Computed values

At the PBEsol level, hexagonal PbMgSSe [P-6m2] (+1.6% equibiaxial strain in (0001), other strain components zero) shows an E(ε) − E(0) of 4.531 meV/atom and an average in-plane normal stress (+ tensile, − compressive) of 1.968 GPa.